{"compound": "TiO2:Nd,Ta (rutile, 1 Nd_Ti + 1 Ta_Ti in 16 f.u.)", "system": "lowest arrangement found, stress-free, space group Cm", "method": "r2SCAN+rVV10", "remark": "not checked against measurements; the rutile cell is partly reconstructed; the rutile cell can't hold a distortion that may lower it", "maximum deviation of oxygen from its ideal crystallographic position [Å]": 0.50}